Ti3Mo2 (I4/mmm); DFT (r2SCAN); formation energy -0.02 eV/atom
SrPdWO6 (P312); DFT (r2SCAN); formation energy -1.99 eV/atom
cubic RhPdInSn (F-43m, #216); DFT (r2SCAN); formation energy -0.41 eV/atom
tetragonal VRhGa2 (P4/mmm, #123); DFT (r2SCAN); formation energy -0.44 eV/atom
tetragonal Ni12Ga3Si (P4/mmm, #123); DFT (r2SCAN); formation energy -0.32 eV/atom
orthorhombic Sr2IrCuGa4 (Amm2, #38); DFT (r2SCAN); formation energy -0.51 eV/atom
WRh2Cu (Pmmn); DFT (r2SCAN); formation energy -0.16 eV/atom
monoclinic Cu3Au2Ga2 (C2/m, #12); DFT (r2SCAN); formation energy -0.09 eV/atom
beta-LaNi5H7; DFT (r2SCAN); formation energy -0.24 eV/atom
orthorhombic Rh3B (Cmcm, #63); DFT (r2SCAN); formation energy -0.22 eV/atom
YSc2Ir3 (P4/mmm); DFT (r2SCAN); formation energy -1.01 eV/atom
rhombohedral CaLa2VO6 (R-3, #148); r²SCAN+U; formation energy -3.35 eV/atom
triclinic ZnCm2Po2O6(SO4)2 (P-1, #2); DFT (r2SCAN); formation energy -1.98 eV/atom
rhombohedral K2SnTeO6 (R3, #146); DFT (r2SCAN); formation energy -1.67 eV/atom
monoclinic Sr2CaLaS4 (P2/m, #10); r²SCAN+rVV10; formation energy -2.44 eV/atom
orthorhombic V12MnSn3 (Pmmm, #47); DFT (r2SCAN); formation energy -0.09 eV/atom
hexagonal Y3NiIn3Ge2 (P-62m, #189); DFT (r2SCAN); formation energy -0.71 eV/atom
tetragonal ThMo2Si2C (P4/mmm, #123); DFT (r2SCAN); formation energy -0.55 eV/atom
C14H19IN2 (P-1); r²SCAN+rVV10; formation energy -0.10 eV/atom
orthorhombic La2RhCuGe4 (Amm2, #38); DFT (r2SCAN); formation energy -0.81 eV/atom
orthorhombic ScMg3Rh3 (Cmmm, #65); DFT (r2SCAN); formation energy -0.59 eV/atom
Y3NS3 (P21/c); DFT (r2SCAN); formation energy -2.26 eV/atom
AgCuNp2O8 (P-1); DFT (r2SCAN); formation energy -2.11 eV/atom
tetragonal TiNbGe (I4/mmm, #139); DFT (r2SCAN); formation energy -0.58 eV/atom